DFT results

When BiCuSnS₄ (space group Imma) is calculated with r2SCAN meta-GGA, the Re ε_r at 633 nm wavelength is 10 and the Im(ε) at 633 nm is 3.1.
We ran r2SCAN meta-GGA on Nb4Ni4Si7 (space group I4/mmm) and found that its Re ε_r at 633 nm wavelength is 2.4 and its Im(ε) at 633 nm is 21.
We ran r2SCAN meta-GGA on Tb₃CuAl₃Ge₂ (space group P6̄2m) and found that its Re ε_r at 633 nm wavelength is 3.6 and its Im(ε) at 633 nm is 26.
We ran r2SCAN meta-GGA on Ta3Al5 (space group Cmmm) and found that its Re ε_r at 633 nm wavelength is -1.9 and its Im(ε) at 633 nm is 20.
When Sc₅RuAu₄ (space group P4/mmm) is calculated with r2SCAN meta-GGA, the Re ε_r at 633 nm wavelength is -1.4 and the Im(ε) at 633 nm is 8.9.
When silver(I) selenide (space group Fm3̄m) is calculated with r2SCAN meta-GGA, the Re ε_r at 633 nm wavelength is 4.7 and the Im(ε) at 633 nm is 7.3.
When AuScTe₂ (space group Amm2) is calculated with r²SCAN+rVV10, the Re ε_r at 633 nm wavelength is 7.0 and the Im(ε) at 633 nm is 14.
We ran r2SCAN meta-GGA on Mg₂NiZn₂ (space group Ibam) and found that its Re ε_r at 633 nm wavelength is -17 and its Im(ε) at 633 nm is 21.
We ran r2SCAN meta-GGA on PrRh₂B₂C (space group I4/mmm) and found that its Re ε_r at 633 nm wavelength is 4.4 and its Im(ε) at 633 nm is 17.
When NbZnAl (space group Imma) is calculated with r2SCAN meta-GGA, the Re ε_r at 633 nm wavelength is 5.9 and the Im(ε) at 633 nm is 22.
We ran r2SCAN meta-GGA on Ta₃Mo₂Ir (space group P4/mmm) and found that its Re ε_r at 633 nm wavelength is -4.2 and its Im(ε) at 633 nm is 36.
When Ba₂CuAu₃Bi₄ (space group P4̄m2) is calculated with r²SCAN+rVV10, the Re ε_r at 633 nm wavelength is 2.7 and the Im(ε) at 633 nm is 18.
We ran r2SCAN meta-GGA on Mn₂Co₂NiPtGa₂ (space group P4̄m2) and found that its Re ε_r at 633 nm wavelength is 10 and its Im(ε) at 633 nm is 19.
We ran r2SCAN meta-GGA on LaSnSi (space group Cmcm) and found that its Re ε_r at 633 nm wavelength is -1.7 and its Im(ε) at 633 nm is 18.
We ran r2SCAN meta-GGA on TaV₅C₃ (space group C2/m) and found that its Re ε_r at 633 nm wavelength is 2.9 and its Im(ε) at 633 nm is 21.
When ZrNb2 (space group P63/mmc) is calculated with r2SCAN meta-GGA, the Re ε_r at 633 nm wavelength is -2.6 and the Im(ε) at 633 nm is 32.
When CaCu₄Ga (space group Cmmm) is calculated with r2SCAN meta-GGA, the Re ε_r at 633 nm wavelength is -12 and the Im(ε) at 633 nm is 7.2.
When LaNi₃CuZn (space group P2/m) is calculated with r2SCAN meta-GGA, the Re ε_r at 633 nm wavelength is -8.1 and the Im(ε) at 633 nm is 19.
When Ni8Al2Sn (space group C2/m) is calculated with r2SCAN meta-GGA, the Re ε_r at 633 nm wavelength is -8.0 and the Im(ε) at 633 nm is 17.
We ran r2SCAN meta-GGA on Mg₃Sn₄ (space group R3̄m) and found that its Re ε_r at 633 nm wavelength is -21 and its Im(ε) at 633 nm is 4.9.
When Hf6O (space group P-31m) is calculated with r2SCAN meta-GGA, the Re ε_r at 633 nm wavelength is 7.1 and the Im(ε) at 633 nm is 21.
We ran r2SCAN meta-GGA on Y₃Mg₃PdCuAg (space group P6̄) and found that its Re ε_r at 633 nm wavelength is -10 and its Im(ε) at 633 nm is 17.
When Ti₂GaC (space group R3m) is calculated with r2SCAN meta-GGA, the Re ε_r at 633 nm wavelength is 5.1 and the Im(ε) at 633 nm is 18.
We ran r²SCAN+rVV10 on Te₃Se (space group C2/m) and found that its Re ε_r at 633 nm wavelength is -35 and its Im(ε) at 633 nm is 11.